| crystal | system | method | remark | result |
|---|---|---|---|---|
| RhOCp adsorbed on Rh(100) | - | RPBE//rev-vdW-DF2 | the same calculation in rev-vdW-DF2 missed its lab check; a bond is so stretched that an adsorbate may be little more than its pieces | formation energy (against Rh(s), CH4(g), H2O(g) and H2(g)) 6.82 eV |
| O_i point defect near the interface of a-HfO$_{2}$ on a-InGa$_{3}$Zn$_{2}$O$_{8}$ | 0.1 Å into the amorphous HfO2 from interface 2, bonded to 1 Hf + 2 O at charge +2, bonded to 2 Hf + 1 In at charge -2, Fermi level at the VBM of amorphous InGa3Zn2O8, against O2 molecules | hybrid DFT (HSE06) | one site in one model; not converged with the cell's size; not checked against measurements | formation energy (charge -2) 4.34 eV |
| SiHI$_{2}$ on Mo$_{3}$Si(110) with Si termination and an Br precoverage of 7.4 per nm² | surface cell area 1.35 nm² | r²SCAN+rVV10//rev-vdW-DF2 | the same calculation in rev-vdW-DF2 missed its lab check on clean surfaces; the layer rearranges into a higher form than its reference, and a lower one may exist; an adsorbed state may be short-lived | formation energy (against HI(g), SiH4(g) and H2(g)) -0.92 eV; change in adsorption energy from the clean surface (positive if weaker) 2.39 eV |
| Ni(NO)* on NiSi(010) (Ni/Si termination, cell with b < a < c) | - | r²SCAN+rVV10//rev-vdW-DF2 | the same calculation in rev-vdW-DF2 missed its lab check | formation energy (against Ni(s), NH3(g), H2O(g) and H2(g)) 1.80 eV |
| CH$_{2}$* on Ir(111) with C5H5 preadsorbed at 1.9 nm⁻² | surface cell area 1.61 nm² | RPBE//rev-vdW-DF2 | the same calculation in rev-vdW-DF2 missed its lab check on clean surfaces; an adsorbed state may be short-lived; the layer has a lower arrangement that the search missed | formation energy (against CH4(g) and H2(g)) 1.29 eV |
| CHOH* on dmpd-precovered Ru(0001) (1.3 dmpd/nm²) | 1.59 nm² cell, dmpd: 2,4-dimethylpentadienyl | RPBE//rev-vdW-DF2 | the same calculation in rev-vdW-DF2 missed its lab check on clean surfaces; an adsorbed state may be short-lived | formation energy (against CH4(g), H2O(g) and H2(g)) 2.19 eV |
| O_i point defect near the interface of a-HfO$_{2}$ on a-InGaZnO$_{4}$ | 5.9 Å into the amorphous InGaZnO4 from interface 2, bonded to 1 In + 1 O + 1 Zn at charge 0, bonded to 1 Ga + 1 In + 1 Zn at charge -2, Fermi level at the VBM of amorphous InGaZnO4, against O2 molecules | hybrid DFT (HSE06) | one site in one model; its depth differs with its charge; not checked against measurements | formation energy (charge -1) 3.22 eV; formation energy (charge -2) 4.63 eV |
| CH$_{3}$CH$_{2}$CH$_{2}$CH$_{2}$ adsorbed on the Al/Cu-terminated (101) surface of θ-CuAl$_{2}$ | - | optB88-vdW//rev-vdW-DF2 | the same calculation in rev-vdW-DF2 missed its lab check | formation energy (against CH4(g) and H2(g)) 1.97 eV |
| V_O near the interface of orthorhombic HfO$_{2}$ with its (100) face on amorphous Al$_{2}$O$_{3}$ | 5.1 Å into the amorphous Al2O3 from interface 2, at a site bonded to 3 Al, Fermi level at the VBM of orthorhombic HfO2, against O2 molecules | DFT (r2SCAN) | one site in one model; not checked against measurements | formation energy (charge +1) 4.18 eV; formation energy (charge 0) 6.71 eV |
| interstitial H near the interface of SiO2 on relaxed Si0.25Ge0.75(001) | 1.5 Å into the amorphous SiO2 from interface 2, bonded to 1 O at charge +1, bonded to 1 Si at charge -1, Fermi level at the VBM of Si0.25Ge0.75, against H2 molecules | DFT (r2SCAN) | one site in one model; its depth differs with its charge; not checked against measurements | formation energy (charge -1) 1.61 eV |
| HfCp2 adsorbed on Hf/N-terminated HfN(100) | - | optB88-vdW//rev-vdW-DF2 | the same calculation in rev-vdW-DF2 missed its lab check | formation energy (against Hf(s), CH4(g) and H2(g)) 8.76 eV |
| Zr(CH3NCH2)(N(CH3)2) adsorbed on Al-terminated D023-ZrAl3(110) | - | rev-vdW-DF2 | this method missed its lab check | formation energy (against Zr(s), CH4(g), NH3(g) and H2(g)) 1.41 eV |